Computed values

A nanosheet of TiMoTe4 (titanium molybdenum telluride) (at the lattice parameters of WMoTe4) was studied in r²SCAN+SOC, where its work function equals 4.98 eV. A nanosheet of Mn2PBiS6 was studied in r²SCAN (remark: doubtful), where its work function equals 5.52 eV. Within GGA-PBE, a sheet of Hf2Sn2SSe7 (remark: doubtful) is found to have a work function of 5.77 eV. A sheet of TaMoS4 was studied in optB86b-vdW, where its work function equals 6.10 eV. A nanosheet of TaMoTe4 (tantalum molybdenum telluride) was studied in PBE+SOC, where its work function equals 4.87 eV. A nanosheet of ZrSn2STe4Se was studied in GGA-PBE (remark: doubtful), where its work function equals 5.41 eV. Within BLYP, a nanosheet of VMoTe4 (vanadium molybdenum telluride) (remark: doubtful) is found to have a work function of 4.53 eV. A sheet of FeSe was studied in LDA (remark: doubtful), where its work function equals 4.50 eV.